Calculated properties

| Compound | Symmetry | Theory | Magnitude of the exchange splitting of the conduction band edge [eV] | Energy of the next band above the CBM at the same k-point, relative to the CBM [eV] | Minimum VB1–VB2 splitting over states near the VBM [eV] | Smallest principal effective mass of holes [m_0] | Hole effective mass in the heaviest direction [m_0] | Magnitude of the exchange splitting of the valence band edge [eV] |
|---|---|---|---|---|---|---|---|---|
| thallium zirconium oxide (Tl₂ZrO₃) | P2₁/m | r²SCAN | 0.00 | 0.05 | 0.48 | 0.43 | 3.62 | 0.00 |